First-principles data

Compound & Symmetry & Theory & Remark & Result & experimental value \\
\hline
Hg5S3Se2 & R3m & MACE-MPA-0 (machine-learned potential) & - & GH 13.49 GPa; Hill Young's modulus EH 36.70 GPa; single-crystal elastic constant C11 62.16 GPa; single-crystal elastic constant C12 37.57 GPa; single-crystal elastic constant C13 29.58 GPa; single-crystal elastic constant C33 76.48 GPa & - \\
Ga2NP & P3m1 & PBEsol & - & GH 56.53 GPa; Hill Young's modulus EH 145.1 GPa; single-crystal elastic constant C11 179.4 GPa; single-crystal elastic constant C12 80.17 GPa; single-crystal elastic constant C13 59.62 GPa; single-crystal elastic constant C33 253.9 GPa & - \\
LaOBiTe2 & P4/nmm & SevenNet-l3i5+D3(BJ) (machine-learned potential) & - & GH 17.71 GPa; Hill Young's modulus EH 47.76 GPa; single-crystal elastic constant C11 91.38 GPa; single-crystal elastic constant C12 56.61 GPa; single-crystal elastic constant C13 33.67 GPa; single-crystal elastic constant C33 61.41 GPa & - \\
rock-salt aluminum phosphide & Fm3̄m & SevenNet-l3i5 (machine-learned potential) & - & GH 49.85 GPa; Hill Young's modulus EH 128.6 GPa; single-crystal elastic constant C11 191.9 GPa; single-crystal elastic constant C12 57.02 GPa; single-crystal elastic constant C44 40.65 GPa & - \\
ordered Mg₀.₅Zn₀.₅O & P3m1 & MACE-MPA-0 (machine-learned potential) & - & GH 43.37 GPa; Hill Young's modulus EH 116.7 GPa; single-crystal elastic constant C11 194.4 GPa; single-crystal elastic constant C12 106.6 GPa; single-crystal elastic constant C13 90.51 GPa; single-crystal elastic constant C33 174.0 GPa & - \\
Sc₅InN₆ & P2/m & PET-MAD-S 1.6 (machine-learned potential) & - & GH 145.4 GPa; Hill Young's modulus EH 348.3 GPa; Poisson's ratio νH in the Hill approximation 0.197; longitudinal acoustic velocity (polycrystalline average) 8.701 km s⁻¹; isotropic aggregate VS 5.343 km s⁻¹; θD^el 777.6 K & - \\
R8 Si & R-3 & PBE & doubtful & GH 63.19 GPa; Hill Young's modulus EH 150.0 GPa; Poisson's ratio νH in the Hill approximation 0.187; empirical-model Hv 9.542 GPa; longitudinal acoustic velocity (polycrystalline average) 8.023 km s⁻¹; isotropic aggregate VS 4.978 km s⁻¹ & Si (Fd-3m): shear modulus 66.5 GPa, Young's modulus 179 GPa, microindentation hardness 11.27 GPa, longitudinal speed of sound 8.95 km/s (298 K, isotropic average from elastic moduli), transverse speed of sound 5.39 km/s (single crystal); Si (amorphous): Poisson's ratio 0.22 (298 K) \\
Cd₆S₅Se & Cm & Stillinger-Weber (force field) & - & GH 39.68 GPa; Hill Young's modulus EH 97.45 GPa & - \\